Calculated properties

crystal & space group & method & Ti 3d projected DOS at the Fermi level (states/eV per Ti atom) & Au 5d projected DOS at the Fermi level (states/eV per Au atom) & Ga 4s projected DOS at the Fermi level (states/eV per Ga atom) & Ga 4p projected DOS at the Fermi level (states/eV per Ga atom) \\
\hline
Au$_2$Ga$_5$Ti$_4$ & P2/m, #10 & r2SCAN & 0.87 & 0.10 & 0.016 & 0.13 \\